Simulation summary

Q: What does EAM (force field) give for TaMoCo4 (P-3m1)?
A: The bulk elastic modulus is 182 GPa.

Q: What does PBEsol give for CoPtNi2Ge2 (P4mm)?
A: The atomic volume is 12.7 Å³/atom.